{"compound": "TiGe", "space_group": "Fm-3m", "method": "PET-MAD-S 1.6 (machine-learned potential)", "VRH shear modulus G [GPa]": 43.63, "polycrystalline Young's modulus (Hill) [GPa]": 115.4, "elastic modulus C11 [GPa]": 284.1, "elastic modulus C12 [GPa]": 20.83, "elastic modulus C44 [GPa]": 16.17, "polycrystalline Poisson's ratio ν (Hill average)": 0.323}
{"compound": "orthorhombic Sr2ScTaO6 (strontium scandium tantalum oxide)", "space_group": "Amm2, No. 38", "system": "+3.6% [001]/[100] shear strain", "method": "mBJ", "remark": "doubtful: the cell may not be fully relaxed", "calculated bandgap energy [eV]": 2.6}